Computed values

Crystal & System & Functional & Remark & Shortest Ir–Ir bond length [Å] & Largest bond length d(Ir–Ir) [Å] & Smallest r(Ir–C) to the adsorbed species [Å] & Length of the longest iridium–carbon bond to the adsorbed species [Å] \\
\hline
clean Ir(111) & surface Ir atom (bonded to 9 Ir, and to 2 C of the adsorbate; 0.2 Å above the adsorbate-free surface's top heavy atom) beside intact adsorbed (1,3-cyclohexadiene)(methylcyclopentadienyl)iridium, adsorbed at a surface density of 0.98 × 10¹⁴ per cm² & r2SCAN+rVV10 & partly dissociated, with a bond stretched by over 18% & 2.69 & 2.86 & 2.20 & 2.21 \\